We ran r²SCAN+rVV10 on the reaction Y-O-H* + GaMe3 → Y-O-GaMe2* + CH4 (next cycle's ligand exchange; following O-H* + YCp3 → O-Y(C5H5)2* + CpH and then O-Y(C5H5)2* + H2O → O-Y(C5H5)(OH)* + CpH and then O-Y(C5H5)(OH)* + H2O → O-Y(OH)2* + CpH; the grafted Y is bonded to three O and one OH of the surface) on OH-terminated α-cristobalite SiO2(101) with 4.9 OH nm⁻² as single silanols (1.63 nm² surface cell) (remark: a surface group had already gained or lost an atom, unlike in the equation; the starting fragment isn't quite the equation's) and found that its highest occupied level of the slab (before the step, relative to vacuum) is -6.86 eV, its lowest unoccupied level of the slab (before the step, relative to vacuum) is -1.23 eV and its change in the cell's outward dipole (at the transition state, from the surface before the step) is -0.27 e Å.